formula & case & method & remark & BE(Hf 4f7/2) relative to E$_{vac}$ of the surface prior to adsorption (single-line experimental calibration) [eV] \\
\hline
hydroxylated (001) surface of monoclinic HfO$_{2}$ with 7.6 bridging OH groups per nm² & surface Hf atom (bonded to 7 O; 1.4 Å below the adsorbate-free surface's top heavy atom) beside reacted XeF2 (split into Xe (with no bond to the surface) and 2 × F (on Hf)), θ = 0.95 nm⁻² & r2SCAN ΔSCF on r2SCAN+rVV10 geometries & its lab check passed, but had no case like this; its calibration, in a metal, may not carry over; other products may be lower; less sure for a transition metal in a compound & 21.13 \\